Simulation summary

At the HSE06 level, F5Fr2Zn (space group P4/mmm, No. 123) (-1% uniaxial strain along [110]) shows a computed bandgap of 0.00 eV.
According to PBEsol, ordered Ba0.5Ca0.5Te (space group P4/mmm, No. 123) (on the lattice of SrCaTe2) has a computed bandgap of 1.06 eV.
According to GLLB-SC, Br5HfIRb2 (space group I4mm, No. 107) (+1.5% shear strain between [110] and [001]) has a computed bandgap of 4.49 eV.
At the HSE06 level, NiTi2V3 (space group R-3m, No. 166) shows a computed bandgap of 0.00 eV.